Calculated properties

compound & symmetry & system & method & remark & result \\
\hline
cadmium pyrovanadate (Cd2V2O7) & Fd-3m & - & DFT-r2SCAN & - & density 5.96 g/cm³; energy above competing phases 108 meV/atom; cohesive energy 4.92 eV/atom \\
2H-AuAlO2 & P63/mmc & (10-10)-oriented surface & DFT-r2SCAN & - & ionization energy 4.78 eV \\
Ba2PbB6O12 & R-3 & - & DD-r²SCANH with spin-orbit coupling & - & excess of the least direct gap over the band gap by DD-r2SCANH 0.19 eV \\
Cu2InAlSe3S & P1 & (100)-oriented surface & HSE06, as a correction to r²SCAN+rVV10 & - & ionisation energy by HSE06 5.87 eV; electron affinity by HSE06 at the most stable face 4.24 eV \\
CaBi6V4O20 & P-1 & (010) surface & r²SCAN+U & with the H2O split & adsorption energy of H2O on a metal or metalloid ion -1.11 eV; adsorption energy of H2O on a metal or metalloid ion less that of NH3 -0.11 eV \\
Sc3Hf5N8 & R-3m & neutral vacant N site & r²SCAN with the RPA's correction & - & energy of a vacancy of N with the RPA's correction 3.92 eV \\
ScZrN2 & P4/mmm & (110)-oriented surface & the study of adsorption in HSE06 (starting from r²SCAN's structures) & - & adsorption energy of OH by HSE06 -1.28 eV \\
C40 VSi2 & P6422 & - & DFT-PBEsol & - & mean energy of a set of vacancies 2.18 eV \\
TaGe & P213 & - & DFT (LDA) & - & mean energy of a set of vacancies 2.85 eV \\
YScO2(O2) & Cm & - & DFT-r2SCAN & - & volume 11.7 Å³/atom \\
KNa3Al4Se6 & C2/m & - & r²SCAN+rVV10 & - & formation energy -1.14 eV/atom \\
Ag2CdGeTe3Se & Cm & neutral vacant Te site, Te-rich regime & r²SCAN+rVV10 & - & formation energy 1.62 eV \\
LiBeAs & P4/nmm & - & RPA on RPBE's orbitals, for r²SCAN+rVV10's lowest face & - & surface energy by the RPA 0.46 J/m² \\
CuAlTeS & Cc & - & r²SCAN+rVV10 & - & volume 22.2 Å³/atom \\
SrB2O4 & Pbcn & - & DFT-r2SCAN & - & formation energy -2.92 eV/atom \\
BiGaO3 & Pcca & (010) surface & r²SCAN+rVV10 & about 1.9 eV more on a face of like energy & semilocal electron affinity 2.49 eV; semilocal ionisation energy 4.88 eV \\
Y4C3 & I-43d & - & DFT-r2SCAN & - & net magnetic moment 0.00 μB/atom \\
BiAl31N32 & P-43m & - & DFT-r2SCAN & - & volume 10.7 Å³/atom \\
Sc6MoO12 & R-3 & - & DFT-HSE06 & - & theoretical band gap 3.80 eV \\
La12Ni6Au & Im-3 & interstitial H & DFT-r2SCAN & - & binding energy of one added H atom 0.87 eV; volume that one added H atom takes up 2.4 Å³; change of the cell's net moment with one H atom added 0.00 μB \\
MgAlAsTe & R3m & - & r²SCAN+rVV10 & - & density 3.87 g/cm³; energy above competing phases 125 meV/atom; cohesive energy 3.47 eV/atom \\
In2TeSe4 & I4/m & - & DFT-r2SCAN & - & theoretical least direct gap 1.82 eV \\
CaB5O7F3 & Cmc21 & - & DFT-r2SCAN & - & theoretical band gap 7.56 eV \\
CrTe5 & P-1 & - & r²SCAN+rVV10 & - & largest atomic moment 2.92 μB; magnetisation 0.00 T; size of the spin polarisation at Fermi level 0.00 %; lead of parallel spins over the best other order -43 meV per magnetic atom \\